Calculated properties

RPA@r2SCAN gives GaO (Immm) a heat of formation of -1.74 eV/atom.

r2SCAN gives ordered In$_{0.5}$Ga$_{0.5}$Sb (P$\bar{4}$m2) a lowest zone-center optical phonon frequency (negative if imaginary) of 38.07 cm^-1.